Simulation summary

In2Al3N5 (R3m), +2% biaxial strain in the (0001) plane, other dimensions held by mBJ => theoretical Eg (direct) 1.823 eV
tetragonal ordered Mg0.5Cd0.5O (P4/mmm) by RPBE => enthalpy of formation -1.68 eV atom⁻¹
Ga4P3Sb (Amm2), on the lattice of In4P3Sb by HSE06 (remark: doubtful: the step to a band edge, which was taken from another method's bands, may not hold here) => theoretical band gap 0.00 eV
GeSc2SeTe3 (Imm2), -0.75% biaxial strain in the (100) plane by PET-OMat-S (machine-learned potential) => strain-induced change in total energy 0.834 meV/atom, ⟨σ∥⟩ (tension positive) -0.665 GPa
cubic perovskite cesium cadmium fluoride (Pm-3m), (001) plane strained biaxially by -0.8% by LDA => average electron effective mass 0.38 m0
tetragonal Ni2InSb (P4/mmm) by PBE (remark: doubtful) => DOS within ~0.2 eV of EF 0.523 states/eV per atom
tetragonal SeMoO6 (P4/mmm), at p = 7.5 GPa by PET-MAD-S 1.6 (machine-learned potential) => cell volume per atom 12.1 Å³/atom
orthorhombic ordered PtGe0.5Si0.5 (Pmc21), ε_[100] = -0.8%, uniaxial by PBEsol => theoretical band gap 0.00 eV
tetragonal FeIr6Pd (P4/mmm) by MACE-MPA-0 (machine-learned potential) => incompressibility 320 GPa
ordered W0.5Mo0.5Se2, two-dimensional (2D) nanosheet by SCAN => theoretical band gap 1.66 eV
tetragonal Cs2MgH2F2 (I4/mmm), uniaxial ε_[001] = +3%, ε⊥ = 0 by r2SCAN => theoretical Eg (direct) 4.202 eV
GeSiO4 (P321), -1.6% biaxial strain in the (0001) plane by GLLB-SC => theoretical band gap 7.07 eV